Computed values

formula; symmetry; theory; result
monoclinic RbCO₂N₅; No. 9; r2SCAN; "max. EO coefficient rij 3.14 pm/V; (n³r)_max 11.9 pm/V; maximum electro-optic figure of merit n³r/ε (ε along the field) 2.70 pm/V"
Mg3ZnTe4; P-43m; r2SCAN and r2SCAN+rVV10; "max. EO coefficient rij 2.16 pm/V; (n³r)_max 28.4 pm/V; maximum electro-optic figure of merit n³r/ε (ε along the field) 3.56 pm/V; refractive index 2.36"
trigonal BaGe₄O₉ (barium tetragermanate); No. 150; r2SCAN; "max. EO coefficient rij 0.56 pm/V; (n³r)_max 3.26 pm/V; maximum electro-optic figure of merit n³r/ε (ε along the field) 0.33 pm/V"
gamma-indium monoselenide; -; r2SCAN and r2SCAN+rVV10; "max. EO coefficient rij 3.01 pm/V; (n³r)_max 59.8 pm/V; maximum electro-optic figure of merit n³r/ε (ε along the field) 5.60 pm/V"
tetragonal MgHgS₂; No. 122; r2SCAN; "max. EO coefficient rij 9.20 pm/V; (n³r)_max 118 pm/V; maximum electro-optic figure of merit n³r/ε (ε along the field) 8.89 pm/V"
tetragonal CaCu₂SiSe₄; No. 121; r2SCAN; "max. EO coefficient rij 2.77 pm/V; (n³r)_max 50.6 pm/V; maximum electro-optic figure of merit n³r/ε (ε along the field) 5.12 pm/V"
russellite bismuth tungstate; -; r2SCAN; "max. EO coefficient rij 13.0 pm/V; (n³r)_max 174 pm/V; maximum electro-optic figure of merit n³r/ε (ε along the field) 4.74 pm/V"
orthorhombic KCu₂VS₄; No. 40; r2SCAN; "max. EO coefficient rij 2.25 pm/V; (n³r)_max 31.0 pm/V; maximum electro-optic figure of merit n³r/ε (ε along the field) 3.46 pm/V"
BaCaMgAsP; Cmc21; r2SCAN and r2SCAN+rVV10; "max. EO coefficient rij 4.71 pm/V; (n³r)_max 102 pm/V; maximum electro-optic figure of merit n³r/ε (ε along the field) 5.88 pm/V"
orthorhombic Ca₂AgBiS₄; No. 42; r2SCAN; "max. EO coefficient rij 63.8 pm/V; (n³r)_max 1904 pm/V; maximum electro-optic figure of merit n³r/ε (ε along the field) 58.1 pm/V"
monoclinic Cu₂Al₂Te₃Se; No. 5; r2SCAN and r2SCAN+rVV10; "max. EO coefficient rij 2.51 pm/V; (n³r)_max 59.1 pm/V; maximum electro-optic figure of merit n³r/ε (ε along the field) 5.96 pm/V"
trigonal WMo₂Se₂S₄; No. 156; r2SCAN and r2SCAN+rVV10; "max. EO coefficient rij 0.34 pm/V; (n³r)_max 16.3 pm/V; maximum electro-optic figure of merit n³r/ε (ε along the field) 1.39 pm/V"